Simulation summary

With RPA+ on HSE06's orbitals, we obtain for diffusion of the Sc_Hf-V_Hf complex in polar orthorhombic hafnium dioxide (charge state -5) (remark: The guest and the vacancy have formal charges of one sign, so they may repel, and be kept together only by the definition; The r2SCAN search in 96 sites also met a path whose top is at only about 2.2 eV; this method missed its lab check) a barrier height for migration in the [0 0 1] direction of 2.84 eV. Calculations on substitutional tungsten on the tantalum site in sulvanite-type copper tantalum telluride with r2SCAN+rVV10 with HSE06 band edges yield a number of unpaired electrons in the +1 charge state of 0.00, a number of unpaired electrons in the 0 charge state of 1 and a number of unpaired electrons in the -1 charge state of 2. With r2SCAN+rVV10 with HSE06 band edges, we obtain for interstitial S in GeSiS3 [P21/c] (in the growth that favours it most) (remark: further charges may be stable) an E_form at the VBM (q = +2) of 0.49 eV, an E_form at the VBM (q = +1) of 1.34 eV, an E_form at the VBM (q = 0) of 1.61 eV and an E_form at the VBM (q = -2) of 4.10 eV. With r2SCAN+U, we obtain for titanium monoxide (TiO) [P-62m] a magnetic moment per atom of 0.0 μB per atom. With r2SCAN+rVV10, we obtain for Au2NaPSe4 [I222] a layer exfoliation energy of 22.3 meV Å⁻², an E_exfoliation of 126 meV per atom and a single-layer ionization energy (IE) of 5.75 eV. With HSE06, we obtain for substitutional lithium on the cadmium site in ordered Cd0.5Zn0.5Se [P-4m2] a (+/0) donor level above the valence band of 0.01 eV, a (+/0) donor level below the conduction band of 1.83 eV, a (0/−) acceptor level above the valence band of 0.08 eV and a (0/−) acceptor level below the conduction band of 1.76 eV. With r2SCAN+U, we obtain for the GeNiO3(10-14) surface [R-3] (outermost layer O, subsurface 2 O, from the bulk band edges) an ionization potential of 7.7 eV. With r2SCAN+U, we obtain for a (10-10)-oriented surface of Ba2CrNbO6 (barium chromium niobium oxide) [P63/mmc] (outermost layer a half-occupied layer of O, subsurface Ba3Nb2O2) a calculated E_gap at the surface of 0.89 eV. Calculations on a randomly substituted solid solution of Zn0.75Mn0.25Pd [P4/mmm] with r2SCAN yield a formation energy from the elements of -0.6 eV per atom. With r2SCAN, we obtain for a (101)-oriented surface of Pd2Ag intermetallic [I4/mmm] (outermost layer Pd, subsurface Ag) a surface energy γ of 1.5 J m-2. With r2SCAN, we obtain for the (10-11) surface of YNi5 [P6/mmm] (ending in half a plane of Ni over YNi2) an electron work function of 3.9 eV. Calculations on the (001) surface of gamma-MnO2 [C2/m] (ending in O over Mn, from the bulk band edges) with HSE06 yield an ionization potential of 8.8 eV.